Calculated properties

r²SCAN+rVV10 predicts that CaCdSe2(001) (space group P4/nmm, #129) has a γ_surf of 0.4 J/m².

r²SCAN+rVV10 gives Ca3CdTe4(100) (space group P-43m, #215) a γ_surf of 0.5 J/m².

r2SCAN gives GeTa2V3(10-13) (space group P6_3/mmc, #194) a γ_surf of 2.7 J/m².

r²SCAN+rVV10 predicts that Bi4Ca3Sr2(010) (space group P2_1/c, #14) has a γ_surf of 0.7 J/m².

r²SCAN+rVV10 predicts that the (20-25) surface of 3R-CaSi2 (space group R-3m) has a γ_surf of 1.1 J/m².

r2SCAN predicts that MgMn6Sn6(11-22) (space group P6/mmm, #191) (remark: perhaps lowered by a distortion) has a γ_surf of 0.9 J/m².

r2SCAN gives Ni3Se8Ta2(120) (space group Pbam, #55) (nonmagnetic calculation) (remark: may be polar) a γ_surf of 0.2 J/m².

r2SCAN gives the (0001) surface of Ni2Se3 (space group P-31c) a γ_surf of 0.4 J/m².

r2SCAN predicts that the (010) surface of ScTi2N3 (space group Immm) has a γ_surf of 1.4 J/m².

r²SCAN+rVV10 gives Ag2AsCuS4(110) (space group I-4, #82) (remark: perhaps lowered by a distortion) a γ_surf of 0.6 J/m².

r2SCAN gives the (101) surface of Ni3Sn2 (space group Pnma) (no spin) a γ_surf of 1.4 J/m².

r2SCAN gives O8SrTe3(110) (space group P4_2/m, #84) a γ_surf of 0.6 J/m².

r2SCAN predicts that Mg2S2SeZn(100) (space group Cmc2_1, #36) has a γ_surf of 0.5 J/m².

r²SCAN+rVV10 predicts that ordered Mg0.5Cd0.5Te(01-18) (space group R3m, #160) has a γ_surf of 0.4 J/m².

PBEsol predicts that Ga3Nb5(111) (space group I4/mcm, #140) has a γ_surf of 2.4 J/m².

r²SCAN+rVV10 predicts that the (110) surface of Cu2HgGeTe3S (space group Cm) has a γ_surf of 0.5 J/m².

r2SCAN predicts that the (110) facet of CaCl2 (calcium chloride) (space group Pbcn, #60) has a γ_surf of 0.3 J/m².

r2SCAN gives the (100) facet of CaIn2O4 (calcium indate) (space group Fd-3m, #227) a γ_surf of 1.1 J/m².

r2SCAN predicts that Bi3O5(310) (space group C2/m, #12) has a γ_surf of 0.4 J/m².

r2SCAN predicts that Ag9K3S12Sb4(001) (space group I-4, #82) has a γ_surf of 0.3 J/m².

r2SCAN gives InIrSc2(110) (space group P4/mmm, #123) a γ_surf of 1.2 J/m².

r2SCAN predicts that Co2Ge2Ni(101) (space group Pmma, #51) has a γ_surf of 1.8 J/m².

r2SCAN predicts that the (001) surface of ZrFe3Si2 (space group C2/m) has a γ_surf of 2.4 J/m².

r2SCAN gives IrNiZr(101) (space group Imma, #74) (nonmagnetic calculation) a γ_surf of 2.3 J/m².